Computed values

formula; system; method; remark; EB(O 1s) (EF = 0, calibrated to one experimental line) [eV]
pristine Pt(111); "O atom (in ClMoO2; bonded to Mo, and to Pt of the surface) of the adsorbed product of the step MoO2Cl2 → MoO2Cl* + Cl*, coverage 0.94 per nm²"; r²SCAN ΔSCF on r²SCAN+rVV10 geometries; "its lab check passed, but had no case like this; the program warned about the relaxation's electronic state; the product may have lower forms"; 529.78